First-principles data

LaMgAg2 in R-3m | r²SCAN | net moment: 0.00 μB per atom
CsV₂Se₄ in P1̄ | GGA-PBE | net moment: 0.43 μB per atom